Simulation summary

We ran HSE06 on Fe6Ga4Si3Ge5 [Amm2] and found that its density of electronic states g(E) within roughly 0.4 eV on either side of the Fermi level is 0.178 states/eV per atom. When a neutral Zn vacancy (site 4 of 5) in La2Zn7Ga [P-4m2] (30-atom cell) is calculated with optPBE-vdW, the density of electronic states g(E) within roughly 0.4 eV on either side of the Fermi level is 0.646 states/eV per atom. When a neutral missing N atom (next to 1 Mo and 3 W) in WMo2AlN4 [P3m1, No. 156] (32-atom cell) is calculated with r2SCAN, the density of electronic states g(E) within roughly 0.4 eV on either side of the Fermi level is 0.455 states/eV per atom. When a neutral missing Ru atom in La2Ru2Al [Immm, No. 71] (35-atom cell) is calculated with HSE06, the density of electronic states g(E) within roughly 0.4 eV on either side of the Fermi level is 0.538 states/eV per atom. When a neutral missing Ge atom (site 11 of 11) in SnGe11 [Pm, No. 6] (24-atom cell) is calculated with GFN1-xTB (tight binding), the density of electronic states g(E) within roughly 0.4 eV on either side of the Fermi level is 0.321 states/eV per atom. When substitutional Sb on the Sn site (10-fold site) in Pd2AgSn4 [R-3m, No. 166] (1 in 16) is calculated with HSE06, the density of electronic states g(E) within roughly 0.4 eV on either side of the Fermi level is 0.326 states/eV per atom. When a neutral N interstitial in La2PtAl3 [R-3m, No. 166] (24-atom cell) is calculated with PBEsol, the density of electronic states g(E) within roughly 0.4 eV on either side of the Fermi level is 0.553 states/eV per atom. We ran PBEsol on Pd2PtF9 [P321, No. 150] and found that its density of electronic states g(E) within roughly 0.4 eV on either side of the Fermi level is 0.732 states/eV per atom. We ran AM05 on Ba substituting for Ti in Ti2C [Fd-3m] (12.5% Ba) and found that its density of electronic states g(E) within roughly 0.4 eV on either side of the Fermi level is 0.721 states/eV per atom. When a substitutional Ta impurity in bismuth-I (1 in 32) is calculated with PBEsol (remark: doubtful), the density of electronic states g(E) within roughly 0.4 eV on either side of the Fermi level is 0.467 states/eV per atom. When substitutional Ru on the Ge site in copper germanium sulfide [Cm, No. 8] (1 in 5) is calculated with HISS, the density of electronic states g(E) within roughly 0.4 eV on either side of the Fermi level is 0.020 states/eV per atom. We ran r²SCAN+SOC on a neutral missing Zn atom in Sc4IrCu2Zn [R-3m, No. 166] (32-atom cell) and found that its density of electronic states g(E) within roughly 0.4 eV on either side of the Fermi level is 0.648 states/eV per atom. When Ni4Mn3Fe [I4/mmm, No. 139] is calculated with mBEEF, the density of electronic states g(E) within roughly 0.4 eV on either side of the Fermi level is 0.514 states/eV per atom, the spin polarisation in the vicinity of the Fermi level is -47.06 % and the highest spin magnetic moment among all atomic sites is 3.748 μB. When substitutional Hf on the Zr site in ZrTiTa2N4 [Pmm2, No. 25] (under -1% of biaxial strain in the (001) plane (on the ordered crystal's own axes), 1 in 4) is calculated with PBEsol, the density of electronic states g(E) within roughly 0.4 eV on either side of the Fermi level is 0.356 states/eV per atom. When Pd2CuAl [Pmmm, No. 47] is calculated with PBEsol (remark: doubtful: it relaxed to a cell whose proportions differ from the given one's by over 8%), the density of electronic states g(E) within roughly 0.4 eV on either side of the Fermi level is 0.280 states/eV per atom, the Voigt–Reuss–Hill shear modulus is 52.53 GPa, the polycrystalline Young's modulus (Hill) is 143.7 GPa, the Poisson's ratio from the Hill-averaged bulk and shear moduli is 0.367, the speed of sound (longitudinal, polycrystalline) is 5.167 km/s and the isotropic aggregate V_S is 2.365 km/s. When YCrPt6 [P4/mmm, No. 123] is calculated with r2SCAN, the density of electronic states g(E) within roughly 0.4 eV on either side of the Fermi level is 0.937 states/eV per atom, the spin polarisation in the vicinity of the Fermi level is 35.41 % and the highest spin magnetic moment among all atomic sites is 3.295 μB.